amorphous SiO2 with 4.1×10¹⁴ OH/cm², reaction [C4H9O3P]H* + HfI4 → [C4H9O3P]HfI3* + HI at a full inhibitor layer of butylphosphonic acid (bound by BuPO3H2 + OH* → PC4H10O3* + H2O; 3.4 per nm²), 1.45 nm² cell, gas at 10 Pa by transition-state theory on optB88-vdW//r²SCAN+rVV10 (remark: not checked against measurements; one patch of a glass that a learned potential made; the slab has a lower form; with estimated vibrations) → activation energy of the reaction from the adsorbed state, from the local Arrhenius slope at 250 °C 0.14 eV, base-10 logarithm of the unimolecular rate constant from the adsorbed state in s⁻¹ at 250 °C 11.8, base-10 logarithm of the reactive sticking coefficient, 250 °C 0.0